Simulation summary

Formula  Case  Functional  Remark  Bader charge of the attacked Zr [e]  Bader charge of the leaving O [e]
non-crystalline ZrO₂  reaction Zr-O + CH3OH → Zr-OCH3 + H-O of one molecule with one Zr-O bond, site: 2.38 Å Zr–O bond (typical), attacked Zr CN 6 (O), leaving O with 4 Zr neighbours at 86°, 92° and 92° to the bond, empty glass before the molecule comes  r2SCAN+rVV10  a learned potential made the glass  2.60  -1.36